Simulation summary

Sc4S3 (Cmmm), Br_S (site 1 of 2), 1/12 substitution by DFT (PBEsol) -> ΔE_sub 2.20 eV
MoWRu4Ni4 (Amm2) by r2SCAN meta-GGA -> bulk elastic modulus 277 GPa
tetragonal SrHfO3 (I4/mcm), Au substituting for Hf, 1 in 8 by TM (remark: doubtful) -> cell spin magnetic moment 0.112 μB, maximum spin magnetic moment on a single atom 0.047 μB
Ga4AsSb3 (Cm), V_As (q = 0) (site 1 of 2), 32-atom supercell by mTASK -> calculated gap between the highest occupied and lowest unoccupied levels 0.000 eV
AsS2 (P2_1), vanadium dopant on an As site (site 3 of 4), 1/8 substitution by DD-r²SCANH -> calculated largest Eg near the Fermi energy 1.536 eV, calculated gap between the highest occupied and lowest unoccupied levels 1.536 eV, cell spin magnetic moment 2 μB, maximum spin magnetic moment on a single atom 1.931 μB
Mg4MnPd5 (110) surface (P4/mmm), slab thickness = 6.4 Å by r2SCAN meta-GGA (remark: not the ground state) -> DOS spin polarization near EF -6.08 %, maximum spin magnetic moment on a single atom 4.401 μB
fergusonite yttrium orthoniobate, K_Y, 1/4 substitution by HSE06 hybrid DFT (remark: doubtful: it includes the strain energy of another functional's geometry) -> ΔE_sub 11.17 eV
Li3IrO4 (P-1) by HSE06 hybrid DFT -> calculated largest Eg near the Fermi energy 2.138 eV, calculated gap between the highest occupied and lowest unoccupied levels 2.138 eV, maximum spin magnetic moment on a single atom 0.980 μB
Mg2Au3Ag4 (C2/m), V_Ag (q = 0) (next to 4 Ag, 4 Au and 4 Mg), 36-site supercell, all Δμ = 0 relative to the elemental phases by PET-OMat-S (machine-learned potential) -> ΔEf 0.73 eV
Cs4ZnAs2 (11-20) surface (R-3m), slab thickness = 9.2 Å by HISS+SOC -> calculated direct band gap 0.946 eV
Pd5SnSi (P4/mmm), neutral Sn vacancy, 28-atom cell, from the pure elements by r2SCAN meta-GGA -> ΔEf 3.23 eV
Au3Ag2Sn2 (C2/m) by DFT (PBEsol) -> density of states N(E) averaged over approximately EF ± 0.2 eV 0.356 states/eV per atom, isotropic shear modulus μ (Hill approximation) 15.13 GPa, polycrystalline Young's modulus (Hill) 43.06 GPa, ν (Hill average) 0.423, longitudinal acoustic velocity (polycrystalline average) 2.950 km/s, polycrystalline shear wave velocity 1.079 km/s